HSE06 ΔSCF on r2SCAN geometries predicts that a Zn atom (with a share of the trapped electrons; neighbours O at 2.00, 2.18 and 2.30 Å; nearest metal Zn at 2.44 Å; 2.8 Å from the defect) at an O vacancy holding one H (charge -1; as H on metal; the missing O was bonded to 1 Ga and 3 Zn; nearest metals Ga at 1.8 Å, Zn at 2.1 Å, Zn at 2.2 Å, Zn at 2.8 Å and Zn at 3.2 Å) in amorphous Ga-Zn oxide (Ga:Zn = 1:2) (remark: not checked against measurements; a learned potential made the glass; metals trap two of the electrons, and in HSE06 such forms are almost never as stable as charge +1; without the cell's charged background, about 0.2 eV higher per unit of positive charge) has a core-level Zn 2p binding-energy shift (relative to its element's mean in the defect-free film) of 0.28 eV.